crystal & case & theory & remark & result \\
\hline
Ge(111), with one Br on each top Ge atom & etch step (*Ge)3GeBr + H(g) → (*Ge)2GeHBr + *Ge• (H• breaking the Ge-Ge back bond), 1.25 nm² cell & r²SCAN+rVV10 & the saddle may be that of another motion & change in the cell's outward dipole (at the transition state, from the surface before the step) -0.01 e Å; Hirshfeld charge of the reacting H atom (at the transition state) -0.07 e \\
β-Si3N4(0001) slab with 6.0 NH2 and 6.0 NH surface sites per nm² & reaction N-H* + SiBr4 → N-SiBr3* + HBr (first ligand exchange), 1.50 nm² cell & r²SCAN+rVV10 & - & change in the cell's outward dipole (after the step, with any gaseous product gone, from the surface before the step) -0.52 e Å \\
Si0.5Ge0.5(100)-2×1 with one F saturating the dangling bond of each dimer atom & etch step (*Ge)(*Si)GeF2 + HF(g) → (*Ge)GeF3 + *SiH (HF breaking the Ge-Si back bond; once the site has reacted with 1 F2), at the Ge that starts bonded to F at 1.72, F at 1.78, Si at 2.40 and Ge at 2.43 Å, whose 2.40 Å bond breaks, 1.22 nm² cell & r²SCAN+rVV10 & one random arrangement of the alloy & change in the cell's outward dipole (at the transition state, from the surface before the step) -0.03 e Å; Hirshfeld charge of the reacting Si atom (at the transition state) -0.04 e; Hirshfeld charge of the reacting Ge atom (at the transition state) 0.44 e; Hirshfeld charge of the reacting F atom (at the transition state) -0.10 e; Hirshfeld charge of the reacting H atom (at the transition state) 0.05 e; change in the cell's outward dipole (with the products adsorbed, from the surface before the step) -0.05 e Å \\
amorphous SiO2 with an areal fluorine density of 4.1 atoms/nm² & etch step (*O)SiF3 + HF(g) + H2O(g) → *OH + H2O(g) + SiF4(g) (HF breaking the last Si-O back bond, with H2O as the proton's relay; once the site has reacted with 2 HF), at the Si that starts bonded to F at 1.56, F at 1.57, F at 1.57 and O at 1.60 Å, whose 1.60 Å bond breaks, 1.45 nm² cell & r²SCAN+rVV10 & one patch of a glass that a learned potential made; one site of one small amorphous model; the surface is metastable, as it has a lower form & change in the cell's outward dipole (after the step, with any gaseous product gone, from the surface before the step) -0.15 e Å \\
bare GaSb(110) & etch step *GaBr + HBr(g) → *GaBr-Br + H (on 1 Sb), where Br is shared with Ga (HBr splitting its H-Br bond; once the site has reacted with 1 HBr), 1.58 nm² cell & r²SCAN+rVV10 & the molecule first splits at other atoms; the saddle covers only a later part of the step & change in the cell's outward dipole (at the transition state, from the surface before the step) -0.06 e Å \\
bare (110) surface of GaAs & etch step (*As)(*Br)GaBr2 → the surface without it + GaBr3(g) (GaBr3 leaving; once the site has reacted with 3 Br2), 1.35 nm² cell & r²SCAN+rVV10 & - & change in the cell's outward dipole (after the step, with any gaseous product gone, from the surface before the step) 0.38 e Å \\
pristine monoclinic ZrO2(001) & etch step *OH + *OH → *O + H2O(g) (H2O forming from OH and a neighbouring OH; once the site has reacted with 2 HCl), 1.07 nm² cell & r²SCAN+rVV10 & the surface is metastable, as it has a lower form & change in the cell's outward dipole (at the transition state, from the surface before the step) 0.09 e Å; highest occupied level of the slab (after the step, with any gaseous product gone, relative to vacuum) -7.99 eV; lowest unoccupied level of the slab (after the step, with any gaseous product gone, relative to vacuum) -4.01 eV; change in the cell's outward dipole (after the step, with any gaseous product gone, from the surface before the step) -0.13 e Å \\
Si(111), with one H on each top Si atom & etch step (*Si)3Si(OH) + H2O(g) + NH3(g) → (*Si)2Si(OH)2 + *SiH + NH3(g) (H2O breaking the Si-Si back bond, with NH3 as the proton's relay), 1.15 nm² cell & r²SCAN+rVV10 & the saddle covers only part of the step & change in the cell's outward dipole (at the transition state, from the surface before the step) 0.35 e Å; Hirshfeld charge of the reacting O atom (at the transition state) -0.29 e; Hirshfeld charge of the reacting N atom (at the transition state) -0.14 e \\